{"formula": "Si3P4", "sg": "#227", "xc": "MACE-MPA-0 (machine-learned potential)", "formation energy [eV per atom]": -0.02}
{"formula": "Y2CoGa3", "sg": "#8", "xc": "r2SCAN+rVV10", "formation energy [eV per atom]": -0.59}
{"formula": "Ba3SrCo2Pd2N2", "sg": "#69", "xc": "r²SCAN", "formation energy [eV per atom]": -0.45}
{"formula": "Mo2Ru3Ag2Rh", "sg": "Amm2", "xc": "r²SCAN", "formation energy [eV per atom]": 0.27}
{"formula": "Nb4InC2Se", "sg": "#187", "xc": "SevenNet-l3i5 (machine-learned potential)", "formation energy [eV per atom]": -0.58}
{"formula": "CoPb2", "sg": "#140", "xc": "SevenNet-0 (machine-learned potential)", "formation energy [eV per atom]": 0.21}
{"formula": "C4Nb5Mo3", "sg": "Cm", "xc": "HSE06", "formation energy [eV per atom]": -0.48}
{"formula": "YTeF", "sg": "P4/nmm", "xc": "SevenNet-l3i5 (machine-learned potential)", "remark": "doubtful: it relaxed to a cell whose proportions differ from the given one's by over 8%", "formation energy [eV per atom]": -2.09}
{"formula": "half-Heusler ZrPdSn", "xc": "r²SCAN", "formation energy [eV per atom]": -0.87}
{"formula": "ordered Sc0.5Ga0.5N", "sg": "#160", "xc": "optB88-vdW", "formation energy [eV per atom]": -1.18}
{"formula": "SrPbCl4", "sg": "#123", "xc": "r2SCAN-L", "formation energy [eV per atom]": -2.06}
{"formula": "HfZrTi2N4", "sg": "#25", "xc": "mBEEF", "remark": "doubtful: it includes the strain energy of another functional's geometry", "formation energy [eV per atom]": -1.71}
{"formula": "MoTi3Si4", "sg": "#25", "xc": "vdW-DF3-opt2", "remark": "doubtful: it includes the strain energy of another functional's geometry", "formation energy [eV per atom]": -0.44}
{"formula": "Ca2Ta2O7", "sg": "#12", "xc": "mBEEF", "formation energy [eV per atom]": -3.31}
{"formula": "Hg2Zn3S2Te3", "sg": "#160", "xc": "PBEsol", "formation energy [eV per atom]": -0.33}
{"formula": "Y3Ru2In", "sg": "#123", "xc": "WC", "formation energy [eV per atom]": -0.42}
{"formula": "Li2InGaTe4", "sg": "I-4", "xc": "HSE06", "formation energy [eV per atom]": -0.76}
{"formula": "Sc2In3GaN6", "sg": "#12", "xc": "PET-OMAD-S (machine-learned potential)", "formation energy [eV per atom]": -0.60}
{"formula": "zircon-type ScVO4", "sg": "I41/amd", "xc": "PBEsol", "formation energy [eV per atom]": -2.98}
{"formula": "HfTi2C2N", "sg": "P3m1", "xc": "PBEsol", "formation energy [eV per atom]": -1.27}
{"formula": "ZnMoS4", "sg": "#13", "xc": "rVV10", "formation energy [eV per atom]": -0.51}
{"formula": "Sc2InTe2S2", "sg": "C2/m", "xc": "RPA@r2SCAN", "remark": "doubtful: it includes the strain energy of another functional's geometry", "formation energy [eV per atom]": -1.34}
{"formula": "Sc3AlN", "sg": "#65", "xc": "r²SCAN", "formation energy [eV per atom]": -1.14}
{"formula": "CaCu5", "sg": "#216", "xc": "PET-OMat-S (machine-learned potential)", "formation energy [eV per atom]": -0.06}